the gas-phase dissociative ionization e⁻ + Sb(SH) → Sb⁺ + SH + 2 e⁻; r²SCAN-D4//ωB97X-D3(BJ) (remark: not checked against measurements; an atom's spin-orbit lowering may be too small); thermochemical threshold at 0 K 11.30 eV
gas-phase dissociative ionization e⁻ + SnMe3(dmae) → SnMe3⁺ + dmae + 2 e⁻, dmae: 2-dimethylaminoethoxo; ωB97M-V//ωB97X-D3(BJ) (remark: not checked against measurements); thermochemical threshold at 0 K 9.93 eV
the gas-phase dissociative electron attachment e⁻ + BMe2(NHtBu) → BMe(NHtBu)⁻ + CH3; B2GP-PLYP-D3(BJ)//ωB97X-D3(BJ) (remark: not checked against measurements); thermochemical threshold at 0 K 4.23 eV
dissociative ionization of gaseous SiH$_2$(NH$_2$) to SiH$_2$⁺ + NH$_2$ + 2e⁻ by electron impact; ωB97M-V//ωB97X-D3(BJ) (remark: not checked against measurements); thermochemical threshold at 0 K 12.40 eV
dissociative electron attachment to gas-phase GeH(GeH$_3$) producing GeH⁻ and GeH$_3$; CCSD(T)//ωB97X-D3(BJ) (remark: not checked against measurements); thermochemical threshold at 0 K 1.17 eV
the gas-phase ion-pair formation e⁻ + SnOF → SnF⁺ + O⁻ + e⁻; PBE0-D3(BJ)//ωB97X-D3(BJ) (remark: not checked against measurements); thermochemical threshold at 0 K 9.32 eV
the gas-phase ion-pair formation e⁻ + Cu(OAc) → Cu⁺ + OAc⁻ + e⁻; r²SCAN-D4//ωB97X-D3(BJ) (remark: not checked against measurements); thermochemical threshold at 0 K 8.55 eV
gas-phase ion-pair formation e⁻ + In(SiMe3)Cl2 → InCl2⁻ + SiMe3⁺ + e⁻; r²SCAN-D4//ωB97X-D3(BJ) (remark: not checked against measurements); thermochemical threshold at 0 K 5.74 eV